{"compound": "single Au atom on freestanding monolayer 1H-MoS2 with a V_Mo defect", "method": "RPBE on r²SCAN+rVV10 geometries", "remark": "not checked against measurements; leaving the opening costs more", "barrier to pass through the sheet from where it lands [eV]": 0.10, "barrier to pass through the sheet from its deepest site [eV]": 0.06}
{"compound": "one K atom on free-standing pristine monolayer 1H-MoSe2", "method": "HSE06+rVV10 on r²SCAN+rVV10 geometries", "remark": "not checked against measurements", "barrier to pass through the sheet from where it lands [eV]": 7.61}
{"compound": "free-standing monolayer h-BN with a four-atom hole (one N and its three neighbours) whose 6 rim atoms are O-substituted, plus one adsorbed Sb atom", "method": "RPBE on r²SCAN+rVV10 geometries", "remark": "not checked against measurements; assumes that the spin changes freely", "barrier to pass through the sheet from where it lands [eV]": 2.84}
{"compound": "isolated Co atom on a suspended pristine 1T-HfS2 monolayer", "method": "rev-vdW-DF2 on r²SCAN+rVV10 geometries", "remark": "not checked against measurements", "barrier to pass through the sheet from where it lands [eV]": 2.24}
{"compound": "isolated Co atom on a suspended pristine 1T-HfSe2 monolayer", "method": "rev-vdW-DF2 on r²SCAN+rVV10 geometries", "remark": "not checked against measurements; assumes that the spin changes freely", "barrier to pass through the sheet from where it lands [eV]": 1.25, "barrier to pass through the sheet from its deepest site [eV]": 1.63}
{"compound": "one Ir atom on freestanding single-layer h-BN with an isolated N monovacancy", "method": "rev-vdW-DF2 on r²SCAN+rVV10 geometries", "remark": "not checked against measurements; leaving the opening costs more", "barrier to pass through the sheet from where it lands (from above) [eV]": 4.05, "barrier to pass through the sheet from where it lands (from below) [eV]": 4.05}
{"compound": "Y/h-BN free-standing monolayer with a pentagon-heptagon grain boundary, tilt angle 21.8°, homoelemental B-B bonds (one Y atom)", "method": "HSE06+rVV10 on r²SCAN+rVV10 geometries", "remark": "not checked against measurements", "barrier to pass through the sheet from where it lands (from above) [eV]": 4.77, "barrier to pass through the sheet from where it lands (from below) [eV]": 4.77}
{"compound": "free-standing h-BN monolayer with one B vacancy, the 3 atoms bordering it swapped for O, plus one Au adatom", "method": "r²SCAN+rVV10", "remark": "not checked against measurements", "barrier to pass through the sheet from where it lands [eV]": 3.22}
{"compound": "one Al atom on free-standing monolayer h-BN with a single B vacancy whose 3 rim atoms are replaced by O", "method": "r²SCAN+rVV10", "remark": "not checked against measurements", "barrier to pass through the sheet from where it lands [eV]": 1.32}
{"compound": "one Pb atom on freestanding single-layer h-BN with an isolated B monovacancy", "method": "r²SCAN+rVV10", "remark": "not checked against measurements; leaving the opening costs more", "barrier to pass through the sheet from where it lands [eV]": 4.70}
{"compound": "free-standing monolayer h-BN with a four-atom hole (one N and its three neighbours) whose 6 rim atoms are O-substituted, plus one adsorbed Mo atom", "method": "RPBE on r²SCAN+rVV10 geometries", "remark": "not checked against measurements; the top is a crossing of two electronic states; assumes that the spin changes freely", "barrier to pass through the sheet from where it lands [eV]": 1.30}
{"compound": "isolated Ca atom on a suspended pristine InSe monolayer", "method": "HSE06+rVV10 on r²SCAN+rVV10 geometries", "remark": "not checked against measurements; may not be converged; a trap on the path costs more to leave", "barrier to pass through the sheet from where it lands [eV]": 0.64}
{"compound": "one Pt atom on free-standing monolayer h-BN with a single B vacancy, at 2% biaxial tension", "method": "HSE06+rVV10 on r²SCAN+rVV10 geometries", "remark": "not checked against measurements; leaving the opening costs more", "barrier to pass through the sheet from where it lands [eV]": 1.09}
{"compound": "isolated Ti atom on a suspended pristine 1T-TiS2 monolayer", "method": "HSE06+rVV10 on r²SCAN+rVV10 geometries", "remark": "not checked against measurements", "barrier to pass through the sheet from where it lands [eV]": 1.58}
{"compound": "isolated K atom on a suspended pristine 1T-TiS2 monolayer", "method": "r²SCAN+rVV10", "remark": "not checked against measurements", "barrier to pass through the sheet from where it lands [eV]": 6.20}
{"compound": "one Ti atom on substrate-free monolayer 1H-WSe2 with a W-centred vacancy complex that includes all six Se neighbours, three from each face", "method": "HSE06+rVV10 on r²SCAN+rVV10 geometries", "remark": "not checked against measurements; may not be converged; the empty opening is metastable; leaving the opening costs more; this method shows no barrier at that structure", "barrier to pass through the sheet from where it lands [eV]": -0.23}
{"compound": "one Mg atom on free-standing monolayer 1H-WSe2 with one Se vacancy in the upper face", "method": "RPBE on r²SCAN+rVV10 geometries", "remark": "not checked against measurements; the top is a crossing of two electronic states", "barrier to pass through the sheet from where it lands (from above) [eV]": 4.61, "barrier to pass through the sheet from where it lands (from below) [eV]": 3.72}
{"compound": "one Na atom on a substrate-free 1T-SnS2 single layer with an isolated S vacancy in the upper atomic plane of S", "method": "RPBE on r²SCAN+rVV10 geometries", "remark": "not checked against measurements; a trap on the path costs more to leave", "barrier to pass through the sheet from where it lands (from above) [eV]": 1.12, "barrier to pass through the sheet from where it lands (from below) [eV]": 1.57}
{"compound": "one Cr atom on free-standing graphene with a single C vacancy, at 4% biaxial tension", "method": "RPBE on r²SCAN+rVV10 geometries", "remark": "not checked against measurements; leaving the opening costs more", "barrier to pass through the sheet from where it lands [eV]": 1.94}
{"compound": "one V atom on a perfect, vacancy-free 1H-TaS2 ML sheet (freestanding)", "method": "rev-vdW-DF2", "remark": "not checked against measurements", "barrier to pass through the sheet from where it lands [eV]": 2.91}
{"compound": "one Ca atom on free-standing monolayer 1H-MoS2 with two neighbouring S vacancies in the upper face", "method": "HSE06+rVV10 on r²SCAN+rVV10 geometries", "remark": "not checked against measurements", "barrier to pass through the sheet from where it lands (from above) [eV]": 6.08, "barrier to pass through the sheet from where it lands (from below) [eV]": 5.35}
{"compound": "Mo single atom on free-standing 1L 1H-MoS2 with an opposite-face S divacancy at minimum separation, at 2% biaxial tensile strain", "method": "HSE06+rVV10 on r²SCAN+rVV10 geometries", "remark": "not checked against measurements; leaving the opening costs more", "barrier to pass through the sheet from where it lands [eV]": 1.80}
{"compound": "one Mo atom on free-standing monolayer 1T-SnS2 with two S vacancies, one in each face and as close as they can be", "method": "rev-vdW-DF2 on r²SCAN+rVV10 geometries", "remark": "not checked against measurements", "barrier to pass through the sheet from where it lands [eV]": 1.29}
{"compound": "one Mo atom on suspended graphene bearing a triple-vacancy defect", "method": "rev-vdW-DF2 on r²SCAN+rVV10 geometries", "remark": "not checked against measurements; may not be converged; leaving the opening costs more", "barrier to pass through the sheet from where it lands [eV]": 0.38}